Simulation summary

SnSi₃C₂Ge₂ (#156) by DFT (PBEsol) => bulk modulus 105 GPa
MoCo2Cu (I4/mmm) by DFT (PBEsol) (remark: doubtful: it relaxed to a cell whose proportions differ from the given one's by over 8%) => bulk modulus 263 GPa